DFT results

[a learned potential, on a structure that the potential relaxed and DFT didn't] CuAg₃Al₂ in #189: MLIP-relaxed volume (no DFT relaxation) = 15.40 Å³/atom, E_f (MLIP energy and geometry, not DFT-relaxed) = -0.047 eV atom⁻¹, MLIP energy above competing phases (MLIP-relaxed structure, no DFT relaxation) = 61 meV atom⁻¹
[a learned potential, on a structure that the potential relaxed and DFT didn't] CaIn₂As₂Se₂S₂ in #166: MLIP-relaxed volume (no DFT relaxation) = 25.60 Å³/atom, E_f (MLIP energy and geometry, not DFT-relaxed) = -0.874 eV atom⁻¹, MLIP energy above competing phases (MLIP-relaxed structure, no DFT relaxation) = 63 meV atom⁻¹
[a learned potential, on a structure that the potential relaxed and DFT didn't] Re₂AgB₃ in #164: MLIP-relaxed volume (no DFT relaxation) = 10.78 Å³/atom, E_f (MLIP energy and geometry, not DFT-relaxed) = -0.267 eV atom⁻¹, MLIP energy above competing phases (MLIP-relaxed structure, no DFT relaxation) = 43 meV atom⁻¹
[a learned potential, on a structure that the potential relaxed and DFT didn't] Fe₅CoB₂ in #38: MLIP-relaxed volume (no DFT relaxation) = 9.86 Å³/atom, E_f (MLIP energy and geometry, not DFT-relaxed) = -0.156 eV atom⁻¹, MLIP energy above competing phases (MLIP-relaxed structure, no DFT relaxation) = 45 meV atom⁻¹
[a learned potential, on a structure that the potential relaxed and DFT didn't] Ca₂Sc₄SiS₅ in #12: MLIP-relaxed volume (no DFT relaxation) = 19.54 Å³/atom, E_f (MLIP energy and geometry, not DFT-relaxed) = -1.904 eV atom⁻¹, MLIP energy above competing phases (MLIP-relaxed structure, no DFT relaxation) = 104 meV atom⁻¹
[a learned potential, on a structure that the potential relaxed and DFT didn't] W₃Si₅Bi in #129: MLIP-relaxed volume (no DFT relaxation) = 15.31 Å³/atom, E_f (MLIP energy and geometry, not DFT-relaxed) = -0.155 eV atom⁻¹, MLIP energy above competing phases (MLIP-relaxed structure, no DFT relaxation) = 94 meV atom⁻¹
[a learned potential, on a structure that the potential relaxed and DFT didn't] ordered IrSn₀.₅Ge₀.₅ in #59: MLIP-relaxed volume (no DFT relaxation) = 17.20 Å³/atom, E_f (MLIP energy and geometry, not DFT-relaxed) = -0.294 eV atom⁻¹, MLIP energy above competing phases (MLIP-relaxed structure, no DFT relaxation) = 34 meV atom⁻¹
[a learned potential, on a structure that the potential relaxed and DFT didn't] ordered NiGa₀.₅Al₀.₅ in #25: MLIP-relaxed volume (no DFT relaxation) = 13.95 Å³/atom, E_f (MLIP energy and geometry, not DFT-relaxed) = -0.465 eV atom⁻¹, MLIP energy above competing phases (MLIP-relaxed structure, no DFT relaxation) = 107 meV atom⁻¹
[a learned potential, on a structure that the potential relaxed and DFT didn't] RuRh₃AgP₁₂ in #148: MLIP-relaxed volume (no DFT relaxation) = 15.08 Å³/atom, E_f (MLIP energy and geometry, not DFT-relaxed) = -0.528 eV atom⁻¹, MLIP energy above competing phases (MLIP-relaxed structure, no DFT relaxation) = 69 meV atom⁻¹
[a learned potential, on a structure that the potential relaxed and DFT didn't] TcGe2 in P6222: MLIP-relaxed volume (no DFT relaxation) = 14.64 Å³/atom, E_f (MLIP energy and geometry, not DFT-relaxed) = 0.009 eV atom⁻¹, MLIP energy above competing phases (MLIP-relaxed structure, no DFT relaxation) = 274 meV atom⁻¹
[a learned potential, on a structure that the potential relaxed and DFT didn't] FeBe₂AlB₂ in #44: MLIP-relaxed volume (no DFT relaxation) = 7.82 Å³/atom, E_f (MLIP energy and geometry, not DFT-relaxed) = -0.074 eV atom⁻¹, MLIP energy above competing phases (MLIP-relaxed structure, no DFT relaxation) = 130 meV atom⁻¹
[a learned potential, on a structure that the potential relaxed and DFT didn't] Ga₂Al₄Se₉ in #47: MLIP-relaxed volume (no DFT relaxation) = 39.36 Å³/atom, E_f (MLIP energy and geometry, not DFT-relaxed) = -0.804 eV atom⁻¹, MLIP energy above competing phases (MLIP-relaxed structure, no DFT relaxation) = 154 meV atom⁻¹
[a learned potential, on a structure that the potential relaxed and DFT didn't] LaZnSb₂ in #14: MLIP-relaxed volume (no DFT relaxation) = 26.36 Å³/atom, E_f (MLIP energy and geometry, not DFT-relaxed) = -0.817 eV atom⁻¹, MLIP energy above competing phases (MLIP-relaxed structure, no DFT relaxation) = -6 meV atom⁻¹
[a learned potential, on a structure that the potential relaxed and DFT didn't] LiN in Cmce: MLIP-relaxed volume (no DFT relaxation) = 9.28 Å³/atom, E_f (MLIP energy and geometry, not DFT-relaxed) = -0.204 eV atom⁻¹, MLIP energy above competing phases (MLIP-relaxed structure, no DFT relaxation) = 109 meV atom⁻¹
[a learned potential, on a structure that the potential relaxed and DFT didn't] AuIn8Pb2 in P4/mmm: MLIP-relaxed volume (no DFT relaxation) = 25.79 Å³/atom, E_f (MLIP energy and geometry, not DFT-relaxed) = -0.016 eV atom⁻¹, MLIP energy above competing phases (MLIP-relaxed structure, no DFT relaxation) = 52 meV atom⁻¹
[a learned potential, on a structure that the potential relaxed and DFT didn't] Tl₂ReTcS₄ in #1: MLIP-relaxed volume (no DFT relaxation) = 22.80 Å³/atom, E_f (MLIP energy and geometry, not DFT-relaxed) = -0.516 eV atom⁻¹, MLIP energy above competing phases (MLIP-relaxed structure, no DFT relaxation) = 14 meV atom⁻¹